Computed values

When Ga3PAs2 (Cc, No. 9) (+0.75% isotropic strain within the (010) plane) is calculated with DFT (r2SCAN), the volume is 22.1 Å³ per atom.
When Ni2PtPd (Pmm2, No. 25) is calculated with DFT-PBE, the volume is 13.3 Å³ per atom.
We ran Stillinger-Weber (force field) on ZnCdSSe (P3m1, No. 156) and found that its volume is 23.6 Å³ per atom.
We ran PBE+D3(BJ) on monoclinic InSe (ε_[010] = +0.75%, uniaxial) and found that its volume is 25.9 Å³ per atom.